Computed values

[TeO3]2− in water, trigonal pyramidal, S = 0 by ωB97M-V/SMD//B3LYP-D4 with no outer waters -> HOMO energy -8.458 eV, LUMO energy (may be a diffuse state) 1.069 eV, continuum solvation energy -1015.0 kJ/mol, dipole moment (about the center of mass) 9.84 D
[Ta(C6H4O2)2(OH)2]− in water, distorted octahedral, singlet, ligand bound by 4 phenolic O; ligand, in any protonation state: catecholate by ωB97M-V/SMD//B3LYP-D4 with no outer waters -> HOMO energy -7.738 eV, LUMO energy (may be a diffuse state) 0.827 eV, continuum solvation energy -222.7 kJ/mol, dipole moment (about the center of mass) 0.69 D
[Pt(C5H7O2)(OH)(H2O)] in water, square planar, singlet, ligand bound by 2 carbonyl O; ligand, in any protonation state: acetylacetonate by ωB97M-V/SMD//B3LYP-D4 with no outer waters (remark: a structure keeps a stray imaginary mode) -> HOMO energy -8.511 eV, LUMO energy (may be a diffuse state) 0.561 eV, continuum solvation energy -87.0 kJ/mol, dipole moment 6.33 D
[Pd(CH2N5)(OH)(H2O)2] in water, square planar, singlet, ligand bound by 1 ring N; ligand, in any protonation state: 5-aminotetrazolate by ωB97M-V/SMD//B3LYP-D4 with no outer waters -> HOMO energy -8.687 eV, LUMO energy (may be a diffuse state) 0.224 eV, continuum solvation energy -147.1 kJ/mol, dipole moment 15.00 D
aqueous [WOF4(H2O)]⁻, distorted octahedral, doublet by ωB97M-V/SMD//B3LYP-D4 with no outer waters -> HOMO energy -7.408 eV, LUMO energy (may be a diffuse state) 0.905 eV, continuum solvation energy -274.1 kJ/mol, dipole moment (about the center of mass) 6.27 D
aqueous [Ca(C2H4O7P2)(H2O)5]²⁻, pentagonal bipyramidal, singlet, ligand bound by 2 phosphoryl O, protonated at alcohol O; ligand, in any protonation state: 1-hydroxyethane-1,1-diphosphonate by ωB97M-V/SMD//B3LYP-D4 with no outer waters -> HOMO energy -8.691 eV, LUMO energy (may be a diffuse state) 0.620 eV, continuum solvation energy -1023.3 kJ/mol, dipole moment (about the center of mass) 28.70 D